{"formula": "Tl₆VNbO₈", "sg": "Amm2, #38", "case": "(001) biaxial strain, ε = -0.8%", "xc": "PBE", "V/N [Å³/atom]": 21.7}
{"formula": "VW", "sg": "Cmmm, #65", "case": "(001) biaxial strain, ε = -2%", "xc": "PBE", "density of states at the Fermi level [states/eV per atom]": 0.861, "mean Fermi velocity ⟨vF⟩ [10⁵ m/s]": 5.220, "mean biaxial stress (tension positive) [GPa]": -7.546}